DFT results

Experiment gives GaPO4 (trigonal, P3121) a formation enthalpy of -1413 kJ/mol, or -2.441 eV/atom. At the r2SCAN+D3(BJ) level, CrVO4-type gallium(III) phosphate (#63) shows a formation energy from the elements of -2.3 eV atom⁻¹.
At the r2SCAN+SOC level, tetragonal InPt<sub>2</sub>Mg (#139) shows a formation energy from the elements of -0.7 eV atom⁻¹.
According to LDA, monoclinic Al<sub>2</sub>YCu<sub>3</sub>O<sub>6</sub> (#12) (remark: doubtful: it includes the strain energy of another functional's geometry) has a formation energy from the elements of -2.4 eV atom⁻¹.
At the HSE level, rhombohedral In<sub>2</sub>Al<sub>5</sub>As<sub>4</sub>Bi<sub>3</sub> (#160) shows a formation energy from the elements of -0.3 eV atom⁻¹.
According to r²SCAN, tetragonal ordered Sc<sub>0.5</sub>Ga<sub>0.25</sub>Al<sub>0.25</sub>N (#99) has a formation energy from the elements of -1.4 eV atom⁻¹.
According to PET-OMAD-S (machine-learned potential), rhombohedral Al<sub>7</sub>P<sub>3</sub>Bi<sub>2</sub>Sb<sub>2</sub> (#160) has a formation energy from the elements of -0.2 eV atom⁻¹.
According to PET-MAD-S 1.6 (machine-learned potential), orthorhombic ordered Y<sub>2</sub>As<sub>0.5</sub>Sb<sub>0.5</sub>Bi (#65) has a formation energy from the elements of -1.3 eV atom⁻¹.
According to vdW-DF-cx, trigonal ReHf<sub>2</sub>S<sub>3</sub>Te<sub>3</sub> (#156) (remark: doubtful: it includes the strain energy of another functional's geometry) has a formation energy from the elements of -0.8 eV atom⁻¹.
According to HSE, rhombohedral ordered In<sub>0.6</sub>Ga<sub>0.4</sub>As<sub>0.2</sub>Sb<sub>0.8</sub> (#160) has a formation energy from the elements of -0.2 eV atom⁻¹.
In the lab, MoS3 (phase not stated) shows a formation enthalpy of -61.2 kcal/mol (298 K). At the rVV10 level, tetragonal molybdenum(VI) sulfide (MoS<sub>3</sub>) (#130) shows a formation energy from the elements of -0.5 eV atom⁻¹.
At the SevenNet-l3i5 (machine-learned potential) level, cubic AlLiNaKH<sub>6</sub> (#216) shows a formation energy from the elements of -0.2 eV atom⁻¹.
At the GGA-PBEsol level, orthorhombic InAu<sub>4</sub>Y (#65) shows a formation energy from the elements of -0.5 eV atom⁻¹.